Calculated properties

formula, symmetry, system, method, density of states within about 0.2 eV of the Fermi level [states/eV per atom], spin polarisation near the Fermi level [%], largest spin moment on one atom [μB], energy relative to the unstrained cell [meV/atom], "mean in-plane stress, positive in tension [GPa]"
tetragonal ordered Ta2Mo0.5W0.5Co, "P4/mmm, no. 123", (110) plane strained biaxially by +2.25%, PBE, 0.615, 52.03, 1.125, 17.42, 7.798